Computed values

SrMgPdGa2 in Imm2 | r2SCAN | plasma energy 5.02 eV | root-mean-square Fermi velocity 6.36 ×10⁵ m/s | electrical resistivity times electron MFP 14.1 ×10⁻¹⁶ Ω m² | ωp,min 4.53 eV | ħω_p (max) 5.54 eV | product of resistivity and electron mean free path along the most favourable axis 13.0 ×10⁻¹⁶ Ω m²